Simulation summary

At the r2SCAN level, AuInTe2 (P1) ((001) in-plane biaxial strain of +1.6%) shows a longest distance from In to its first shell of neighbours of 2.980 Å and a strain normal to the (001) plane of -1.258 %.